1. free-standing HfO2 slab (parent phase: monoclinic P21/c, orientation: (001), cation layers: 6), bare slab subjected to a biaxial strain of -1.5%: PBEsol on r²SCAN+rVV10 geometries (remark: not checked against measurements) surface energy (mean of both faces, relative to the equally strained crystal) 1.64 J m⁻², ΔE vs. unstrained bulk m-phase (P21/c) 457.7 meV per cation, energy of the corresponding bulk at the same strain with respect to unstrained monoclinic (P21/c) bulk 22.1 meV per cation, absolute electrostatic potential energy difference between the vacuum regions on either side of the slab 0.00 eV